| formula | symmetry | system | theory | result |
|---|---|---|---|---|
| Zr2Zn3(001) surface | Cmcm, #63 | slab thickness = 6.3 Å | DFT-r2SCAN | electronic density of states near the Fermi level (within about 0.2 eV) 0.975 states/eV per atom |
| Fe5Pt3 | Cmmm, #65 | substitutional Pd impurity at the Pt site (next to 8 Fe and 4 Pt), site fraction 1/12 | DFT-PBEsol | electronic density of states near the Fermi level (within about 0.4 eV) 1.011 states/eV per atom; spin polarization ratio near the Fermi energy -31.92 %; total spin moment per cell 58.33 μB; largest atomic spin magnetic moment 2.786 μB |
| Cd3Se2Te | I-4m2, #119 | neutral vacant Se site, 30 atoms/cell | r2SCAN0 | calculated widest DOS gap near the Fermi level EF 2.774 eV; calculated E_gap (HOMO-LUMO) 2.774 eV |
| Fe4Co5Ni7 | P2/m, #10 | neutral Fe-on-Ni antisite defect (site 4 of 4), relative to the pure elements, supercell of 32 atoms | DFT-PBEsol | formation enthalpy 0.28 eV |
| Zr2CoRuSi2 | C2/m | - | r2SCAN+rVV10 | electronic density of states near the Fermi level (within about 0.4 eV) 0.525 states/eV per atom; alloy formation enthalpy from the Cmcm parent compounds ZrCoSi and ZrRuSi -9.883 meV atom⁻¹ |
| Y3Au2Zn3 | Cmcm | (010) surface, 10.3 Å film | r2SCAN+SOC | electronic density of states near the Fermi level (within about 0.2 eV) 0.746 states/eV per atom |
| Zr3Ni4Si2(10-10) surface | P-62m, #189 | slab thickness = 21.8 Å | PET-OMat-S (machine-learned potential) | surface energy γ 2.00 J m⁻² |
| Hf3Zr2C2N3 | Cm, #8 | neutral N-on-C antisite defect (next to 6 Hf), relative to the pure elements, supercell of 30 atoms | DFT-PBEsol | formation enthalpy -1.69 eV |